First-principles data

formula, space group, method, lowest zone-center optical phonon frequency (negative if imaginary) [cm⁻¹]
ZnNi3Mn2, "P4/mmm, No. 123", MACE-MPA-0 (machine-learned potential), 69.51